Simulation summary

Be on Si's site in 4H-SiC (space group P63mc) (4H polytype, hexagonal (h) Si site, charge -2, no free-carrier scattering, 1e20 defects/cm³, averaged over directions) was studied in HSE06 (partly with r²SCAN force constants) + T-matrix and Boltzmann transport (remark: the same calculation in r2SCAN missed its lab check on dopants that give free carriers; the defect's scattering is probably a little low; the change in the bonds probably reaches beyond the atoms calculated), where its kL (T = 300 K, boundary scattering length 20 nm) equals 28.9 W m⁻¹ K⁻¹, its kL (T = 300 K, boundary scattering length 100 nm) equals 75.8 W m⁻¹ K⁻¹ and its kL (T = 300 K, boundary scattering length 1000 nm) equals 183 W m⁻¹ K⁻¹.